{"formula": "ZnMg7", "sg": "P-6m2", "case": "+1% uniaxial strain along [1-100], other dimensions held", "xc": "BEEF-vdW", "E(ε) − E(0) [meV per atom]": 0.415, "uniaxial stress σ (positive in tension) [GPa]": 0.717}
{"formula": "Zn2Ni2NbTi", "sg": "P-3m1", "case": "+0.75% biaxial strain in the (0001) plane", "xc": "SevenNet-l3i5 (machine-learned potential)", "volume per atom [Å3/atom]": 14.1}